We ran GGA-PBEsol on NaNO2 (Imm2) (-3.6% biaxial strain in the (100) plane, other dimensions held) and found that its strain energy is 11.30 meV/atom and its mean in-plane stress σ$_∥$ (positive = tensile) is -3.587 GPa.
We ran SevenNet-l3i5+D3(BJ) (machine-learned potential) on ordered Cd$_{0.25}$Hg$_{0.25}$Zn$_{0.5}$S (#156) (under biaxial strain of -1% in the (10-10) plane) and found that its strain energy is 1.241 meV/atom and its mean in-plane stress σ$_∥$ (positive = tensile) is -0.894 GPa.
When ordered Ge$_{0.5}$Si$_{0.5}$C (#156) (under biaxial strain of +2.4% in the (11-20) plane) is calculated with MACE-MPA-0 (machine-learned potential), the strain energy is 16.92 meV/atom and the mean in-plane stress σ$_∥$ (positive = tensile) is 9.539 GPa.
When NiPtCoAl (#47) (-2% [001] uniaxial strain) is calculated with EAM (force field), the strain energy is 0.875 meV/atom and the uniaxial tensile stress (negative in compression) is -1.030 GPa.
When TaY$_3$O$_7$ (#63) (+2% equibiaxial strain in (001), other strain components zero) is calculated with PET-OMat-S (machine-learned potential), the strain energy is 11.15 meV/atom and the mean in-plane stress σ$_∥$ (positive = tensile) is 6.336 GPa.
We ran Stillinger-Weber (force field) on a sheet of WSeTe (-2% biaxial strain in its plane) and found that its strain energy is 11.07 meV/atom and its average in-plane stress σ$_{2D}$ (+ tensile, − compressive) is -2.733 N/m.
We ran GFN1-xTB (tight binding) on α-GaN (under biaxial strain of -0.75% in the (0001) plane) and found that its strain energy is 0.997 meV/atom and its mean in-plane stress σ$_∥$ (positive = tensile) is -1.660 GPa.
When ZrNiAl-type AlPdY (under biaxial strain of -2% in the (11-20) plane) is calculated with PET-OMAD-S (machine-learned potential), the strain energy is 6.156 meV/atom and the mean in-plane stress σ$_∥$ (positive = tensile) is -2.556 GPa.
When an ultrathin sheet of Ga$_4$In$_2$Se$_3$S$_3$ (uniaxial ε = +3% along the shortest lattice translation) is calculated with MACE-MPA-0 (machine-learned potential), the strain energy is 5.173 meV/atom and the in-plane uniaxial stress (+ tensile, − compressive) is 1.680 N/m.
We ran r2SCAN+D4 on zinc-blende AlAs (F-43m) (-3% uniaxial strain along [111], other dimensions held) and found that its strain energy is 10.28 meV/atom and its uniaxial tensile stress (negative in compression) is -4.886 GPa.
When ordered Al$_3$Si$_{0.5}$Ge$_{0.5}$ (#187) (+3% [1-100] uniaxial strain) is calculated with PET-OMAD-S (machine-learned potential), the strain energy is 2.333 meV/atom and the uniaxial tensile stress (negative in compression) is 1.565 GPa.
When NiPtFe (#156) (under biaxial strain of +2% in the (0001) plane) is calculated with SevenNet-l3i5 (machine-learned potential), the strain energy is 8.233 meV/atom and the mean in-plane stress σ$_∥$ (positive = tensile) is 4.215 GPa.
We ran GGA-PBE on Fe (Fm-3m) (+3% biaxial strain in the (110) plane) (remark: doubtful) and found that its strain energy is -8.878 meV/atom and its mean in-plane stress σ$_∥$ (positive = tensile) is 8.432 GPa.
When Na$_2$Ge$_2$Se$_5$ (#63) (-0.8% [010] uniaxial strain) is calculated with GGA-PBEsol, the strain energy is 0.132 meV/atom and the uniaxial tensile stress (negative in compression) is -0.110 GPa.
We ran PET-OMat-S (machine-learned potential) on zincblende InN (under biaxial strain of -1% in the (001) plane) and found that its strain energy is 1.482 meV/atom and its mean in-plane stress σ$_∥$ (positive = tensile) is -1.478 GPa.
When Al8AsP3Sb4 (R3m) (+3% uniaxial strain along [11-20], other dimensions held) is calculated with GGA-PBE (remark: doubtful: it includes the strain energy of another functional's geometry), the strain energy is -2.980 meV/atom.
We ran GGA-PBE on Si7C3 (R3m) (+1.5% biaxial strain in the (0001) plane, other dimensions held) (remark: doubtful) and found that its strain energy is 4.442 meV/atom.
When FeGe$_2$ (#69) (sheared by +4.5% between the [100] and [001] axes) is calculated with GGA-PBEsol (remark: doubtful), the strain energy is 6.353 meV/atom.
When fluorite-type CoSi$_2$ (-0.5% [111] uniaxial strain) is calculated with GFN1-xTB (tight binding), the strain energy is 0.135 meV/atom and the uniaxial tensile stress (negative in compression) is -0.718 GPa.
We ran GFN1-xTB (tight binding) on Co2Ni2GeSi3 (Pm) (-0.5% biaxial strain in the (001) plane) and found that its strain energy is 0.296 meV/atom and its mean in-plane stress σ$_∥$ (positive = tensile) is -0.911 GPa.
When GdLaB$_{12}$ (#225) (+1% [110] uniaxial strain) is calculated with MACE-MPA-0 (machine-learned potential), the strain energy is 0.602 meV/atom and the uniaxial tensile stress (negative in compression) is 1.893 GPa.
We ran GFN1-xTB (tight binding) on ordered Pb$_3$SnSe$_{1.5}$Te$_{2.5}$ (#38) (under biaxial strain of -1% in the (001) plane) and found that its strain energy is 4.633 meV/atom and its mean in-plane stress σ$_∥$ (positive = tensile) is -2.686 GPa.
When 2H-WSe$_2$ (#194) (-2.25% equibiaxial strain in (0001), other strain components zero) is calculated with PET-MAD-S 1.6+D3(BJ) (machine-learned potential), the strain energy is 15.47 meV/atom and the mean in-plane stress σ$_∥$ (positive = tensile) is -5.528 GPa.
When SiO2 (I41/amd) (-1.6% uniaxial strain along [100]) is calculated with BKS (force field), the strain energy is 3.559 meV/atom and the uniaxial tensile stress (negative in compression) is -8.754 GPa.